Relaxed structures from a DFT study of the gas-phase ligand exchange SnCl4 + Al(N(CH3)2)3 → Sn(N(CH3)2)Cl3 + Al(N(CH3)2)2Cl

They can include metastable forms and fragments. Learned potentials proposed many of the starting structures.

The products' complex (1 Al, 6 C, 4 Cl, 18 H, 3 N and 1 Sn atoms, singlet), relaxed in ωB97X-D3(BJ):
33
pbc="F F F"
Sn -0.426 2.413 0.645
Cl 0.336 3.256 2.698
Cl 0.423 3.818 -0.963
Cl -2.605 3.177 1.065
Cl 1.37 0.5 -2.514
Al 0.412 -0.169 -0.74
C -1.858 1.287 -1.821
H -1.118 1.858 -2.392
H -2.726 1.929 -1.604
H -2.189 0.432 -2.434
N -1.262 0.795 -0.562
C -2.276 0.018 0.181
H -3.195 0.607 0.312
H -2.509 -0.912 -0.362
H -1.908 -0.253 1.181
C 2.473 1.411 0.566
H 2.537 1.961 -0.38
H 2.724 2.086 1.399
H 3.204 0.586 0.541
N 1.112 0.864 0.746
C 1.06 0.113 2.019
H 0.031 -0.197 2.25
H 1.682 -0.793 1.947
H 1.416 0.737 2.85
C -0.211 -2.716 0.523
H -1.01 -3.396 0.164
H 0.548 -3.349 1.025
H -0.657 -2.074 1.295
N 0.364 -1.946 -0.561
C 0.945 -2.827 -1.563
H 0.184 -3.509 -1.992
H 1.744 -3.461 -1.131
H 1.383 -2.25 -2.389
